Computed values

* otherwise H-terminated Si(110), band of the Si-H stretch of SiH bonded to three Si (2 modes per cell) at the reacting site after the step Br* + H* → HBr(g) (at two bonded surface atoms (Ge-Br and Ge-H)), computational cell 1.3 nm² in area: DFT (PBEsol) (remark: not checked against measurements; the product may have lower forms; rough, from few k-points) IR band intensity per simulation cell (sum over both field directions parallel to the surface) 150 km/mol
* hydroxylated (101) face of α-cristobalite SiO2 with 4.9 OH nm⁻² present as single silanols, band of the Si-O stretch of O bonded to Ge and Si (mixed with the bend of OH bonded to Ge; Ge-O stretch of O bonded to Ge and Si; 2 modes per cell) at the reacting site before the step Ge-O-H* + HfCl4 → Ge-O-HfCl3* + HCl (earlier: GeCl4 binds at O-H and loses Cl as HCl, then H2O replaces the grafted group's Cl with OH, releasing HCl (three times)), computational cell 1.6 nm² in area: rev-vdW-DF2 (remark: not checked against measurements) integrated IR absorption intensity per cell, polarised along the surface normal 360 km/mol